According to r2SCAN meta-GGA, TlAgMoO₄ (P2₁/m) has a V/N of 19.0 Å³ per atom.
According to r2SCAN meta-GGA, Ag₄Au₅In (P4/mmm) has a V/N of 18.1 Å³ per atom.